CaAc2TlN (P4/mmm) by r2SCAN+rVV10 -> L* value 73, a* value 2, b* 1, chroma in the CIE L*a*b* colour space 3
Mg3Zn4Al2 (C2/m) by DFT (r2SCAN) -> L* value 92, a* value -1, b* 1, chroma in the CIE L*a*b* colour space 2
CoRh₂ (P3̄m1, no. 164) by DFT (r2SCAN) -> L* value 90, a* value 0.00, b* 3, chroma in the CIE L*a*b* colour space 3
SmRh₃C (Pm3̄m, no. 221) by DFT (r2SCAN) -> L* value 79, a* value -6, b* 1, chroma in the CIE L*a*b* colour space 6
BaSrCa₂Pt (P4/mmm, no. 123) by DFT (r2SCAN) -> L* value 79, a* value -3, b* 19, chroma in the CIE L*a*b* colour space 19
Ca₂PtZn₂ (C2/c, no. 15) by DFT (r2SCAN) -> L* value 83, a* value 0.00, b* 13, chroma in the CIE L*a*b* colour space 13
Sr2CaPd4Sn3 (P-4m2) by DFT (r2SCAN) -> L* value 75, a* value 8, b* 11, chroma in the CIE L*a*b* colour space 14
SrRhBN (P4/nmm, no. 129) by DFT (r2SCAN) -> L* value 73, a* value -1, b* 4, chroma in the CIE L*a*b* colour space 4